First-principles data

Q: What does r²SCAN + SOC + Boltzmann transport give for cubic LiPdIn2 intermetallic (space group Fm-3m) (remark: the same calculation in r2SCAN missed its lab check)?
A: The phonon-limited electrical resistivity at 295 K is 9.76 μΩ cm, the phonon-limited electrical resistivity at 373 K is 12.5 μΩ cm and the phonon-limited electrical resistivity at 673 K is 22.6 μΩ cm.

Q: What does r²SCAN + Boltzmann transport give for cubic Li2PdGa intermetallic (space group F-43m) (remark: this method missed its lab check)?
A: The phonon-limited electrical resistivity at 295 K is 8.66 μΩ cm, the phonon-limited electrical resistivity at 373 K is 11.2 μΩ cm and the phonon-limited electrical resistivity at 673 K is 20.8 μΩ cm.

Q: What does RPBE + Boltzmann transport with electron-phonon scattering give for β-MoB (space group Cmcm) (axes c < a < b) (remark: the same calculation in r2SCAN missed its lab check)?
A: The electrical resistivity due to phonon scattering at 295 K, current along a is 17.3 μΩ cm, the phonon-limited electrical resistivity along b at 295 K is 13.7 μΩ cm, the c-axis phonon-limited resistivity at 295 K is 11.7 μΩ cm, the phonon-limited electrical resistivity at 295 K from the direction-averaged conductivity is 13.9 μΩ cm and the electron mean free path at 295 K, ρλ/ρph is 5.28 nm.

Task: estimate the PBEsol + Boltzmann transport result for tetragonal NiZn (remark: the same calculation in r2SCAN missed its lab check).
Answer: electrical resistivity due to phonon scattering at 295 K, current along a 4.79 μΩ cm, c-axis phonon-limited resistivity at 295 K 2.36 μΩ cm and ρph,avg at 295 K (average over directions) 3.57 μΩ cm

Task: estimate the RPBE + Boltzmann transport result for C15 Cr2Ti (remark: the same calculation in r2SCAN missed its lab check).
Answer: phonon-limited electrical resistivity at 295 K 16.1 μΩ cm, phonon-limited electrical resistivity at 373 K 21.2 μΩ cm and phonon-limited electrical resistivity at 673 K 40.7 μΩ cm

Q: What does RPBE + Boltzmann transport give for cubic Li2AgSn intermetallic (space group F-43m) (remark: the same calculation in r2SCAN missed its lab check)?
A: The phonon-limited electrical resistivity at 295 K is 10.8 μΩ cm, the phonon-limited electrical resistivity at 373 K is 13.9 μΩ cm and the phonon-limited electrical resistivity at 673 K is 25.7 μΩ cm.

Q: What does r²SCAN + Boltzmann transport with electron-phonon scattering give for CoPtO2 (space group R-3m) (remark: this method missed its lab check)?
A: The electrical resistivity due to phonon scattering at 295 K, current along a is 2.34 μΩ cm, the c-axis phonon-limited resistivity at 295 K is 5140 μΩ cm, the phonon-limited electrical resistivity at 295 K from the direction-averaged conductivity is 3.51 μΩ cm and the electron mean free path at 295 K, ρλ/ρph is 63.9 nm.

Task: estimate the RPBE + Boltzmann transport with electron-phonon scattering result for MoP (space group P-6m2) (remark: the same calculation in r2SCAN missed its lab check).
Answer: electrical resistivity due to phonon scattering at 295 K, current along a 12.8 μΩ cm, c-axis phonon-limited resistivity at 295 K 9.41 μΩ cm, phonon-limited electrical resistivity at 295 K from the direction-averaged conductivity 11.4 μΩ cm and electron mean free path at 295 K, ρλ/ρph 9.94 nm

Q: What does RPBE + Boltzmann transport give for orthorhombic Ni5Al3 intermetallic (space group Cmmm) (axes labelled so that a is shorter than b) (remark: the same calculation in r2SCAN missed its lab check)?
A: The electrical resistivity due to phonon scattering at 295 K, current along a is 13.2 μΩ cm, the phonon-limited electrical resistivity along b at 295 K is 20.3 μΩ cm, the c-axis phonon-limited resistivity at 295 K is 12.7 μΩ cm and the ρph,avg at 295 K (average over directions) is 14.8 μΩ cm.

Task: estimate the PBEsol + Boltzmann transport with electron-phonon scattering result for CsCl-type AgZn (remark: the same calculation in r2SCAN missed its lab check).
Answer: phonon-limited electrical resistivity at 295 K 5.23 μΩ cm and electron mean free path at 295 K, ρλ/ρph 15.3 nm

Q: What does RPBE + Boltzmann transport give for orthorhombic vanadium boride V2B3 (space group Cmcm) (remark: the same calculation in r2SCAN missed its lab check)?
A: The electrical resistivity due to phonon scattering at 295 K, current along a is 13.5 μΩ cm, the phonon-limited electrical resistivity along b at 295 K is 17.1 μΩ cm, the c-axis phonon-limited resistivity at 295 K is 10.7 μΩ cm and the ρph,avg at 295 K (average over directions) is 13.3 μΩ cm.

Q: What does RPBE + Boltzmann transport give for CaCu5-type YCu5 (space group P6/mmm) (remark: the same calculation in r2SCAN missed its lab check)?
A: The electrical resistivity due to phonon scattering at 295 K, current along a is 13.7 μΩ cm, the c-axis phonon-limited resistivity at 295 K is 6.01 μΩ cm and the ρph,avg at 295 K (average over directions) is 9.61 μΩ cm.

Task: estimate the PBEsol + Boltzmann transport result for hexagonal palladium silicide (remark: the same calculation in r2SCAN missed its lab check).
Answer: electrical resistivity due to phonon scattering at 295 K, current along a 22.6 μΩ cm, c-axis phonon-limited resistivity at 295 K 16.4 μΩ cm and ρph,avg at 295 K (average over directions) 20.1 μΩ cm

Task: estimate the PBEsol + Boltzmann transport with electron-phonon scattering result for CsCl-type HgLu (space group Pm-3m) (remark: the same calculation in r2SCAN missed its lab check).
Answer: phonon-limited electrical resistivity at 295 K 23.5 μΩ cm and electron mean free path at 295 K, ρλ/ρph 5.06 nm

Q: What does RPBE + Boltzmann transport with electron-phonon scattering give for cubic lithium metal (space group Fm-3m)?
A: The phonon-limited electrical resistivity at 295 K is 9.09 μΩ cm and the electron mean free path at 295 K, ρλ/ρph is 10.6 nm.

Task: estimate the PBEsol + Boltzmann transport result for purple plague (AuAl2) (space group Fm-3m) (remark: the same calculation in r2SCAN missed its lab check).
Answer: phonon-limited electrical resistivity at 295 K 5.74 μΩ cm, phonon-limited electrical resistivity at 373 K 7.49 μΩ cm and phonon-limited electrical resistivity at 673 K 14.1 μΩ cm

Q: What does r²SCAN + Boltzmann transport with electron-phonon scattering give for tetragonal palladium tin silicide Pd5SnSi (space group P4/mmm) (remark: this method missed its lab check)?
A: The electrical resistivity due to phonon scattering at 295 K, current along a is 13.7 μΩ cm, the c-axis phonon-limited resistivity at 295 K is 11.1 μΩ cm, the phonon-limited electrical resistivity at 295 K from the direction-averaged conductivity is 12.7 μΩ cm and the electron mean free path at 295 K, ρλ/ρph is 23.0 nm.

Q: What does RPBE + Boltzmann transport with electron-phonon scattering give for CsCl-type CdLu (remark: the same calculation in r2SCAN missed its lab check)?
A: The phonon-limited electrical resistivity at 295 K is 15.0 μΩ cm and the electron mean free path at 295 K, ρλ/ρph is 7.98 nm.

Task: estimate the r²SCAN + Boltzmann transport with electron-phonon scattering result for rocksalt lanthanum monoselenide (remark: this method missed its lab check; without dispersion, so weakly bound layers or chains may lie too far apart).
Answer: phonon-limited electrical resistivity at 295 K 22.6 μΩ cm and electron mean free path at 295 K, ρλ/ρph 5.45 nm

Q: What does r²SCAN + Boltzmann transport give for orthorhombic vanadium boride V3B4 (space group Immm) (remark: this method missed its lab check)?
A: The electrical resistivity due to phonon scattering at 295 K, current along a is 8.55 μΩ cm, the phonon-limited electrical resistivity along b at 295 K is 11.2 μΩ cm, the c-axis phonon-limited resistivity at 295 K is 10.6 μΩ cm and the ρph,avg at 295 K (average over directions) is 9.96 μΩ cm.

Task: estimate the PBEsol + Boltzmann transport with electron-phonon scattering result for orthorhombic LaAu intermetallic (space group Cmcm) (b > c > a) (remark: the same calculation in r2SCAN missed its lab check).
Answer: electrical resistivity due to phonon scattering at 295 K, current along a 23.1 μΩ cm, phonon-limited electrical resistivity along b at 295 K 24.7 μΩ cm, c-axis phonon-limited resistivity at 295 K 22.6 μΩ cm, phonon-limited electrical resistivity at 295 K from the direction-averaged conductivity 23.5 μΩ cm and electron mean free path at 295 K, ρλ/ρph 6.85 nm

Q: What does RPBE + Boltzmann transport with electron-phonon scattering give for tetragonal Zr2Cd intermetallic (space group I4/mmm) (remark: the same calculation in r2SCAN missed its lab check)?
A: The electrical resistivity due to phonon scattering at 295 K, current along a is 36.6 μΩ cm, the c-axis phonon-limited resistivity at 295 K is 41.4 μΩ cm, the phonon-limited electrical resistivity at 295 K from the direction-averaged conductivity is 38.1 μΩ cm and the electron mean free path at 295 K, ρλ/ρph is 3.67 nm.

Q: What does RPBE + Boltzmann transport with electron-phonon scattering give for cubic HfOs intermetallic (space group Pm-3m) (remark: the same calculation in r2SCAN missed its lab check)?
A: The phonon-limited electrical resistivity at 295 K is 4.27 μΩ cm and the electron mean free path at 295 K, ρλ/ρph is 63.8 nm.

Task: estimate the PBEsol + Boltzmann transport with electron-phonon scattering result for Ti2Rh (space group I4/mmm) (remark: the same calculation in r2SCAN missed its lab check).
Answer: electrical resistivity due to phonon scattering at 295 K, current along a 8.13 μΩ cm, c-axis phonon-limited resistivity at 295 K 14.4 μΩ cm, phonon-limited electrical resistivity at 295 K from the direction-averaged conductivity 9.52 μΩ cm and electron mean free path at 295 K, ρλ/ρph 14.9 nm